Simulation summary

- InGaZnO4 (amorphous, low density, 5.24 g/cm³), Zn atom (bonded to 4 O at 1.94 to 2.10 Å) (the higher in coupling of 2 such), defect-free, melt-quenched sample 6: r2SCAN meta-GGA (remark: such values missed their lab check; a learned potential made the glass) ⁶⁷Zn quadrupole coupling C_Q (eQV_zz/h) 26.5 MHz, quadrupole asymmetry parameter η 0.28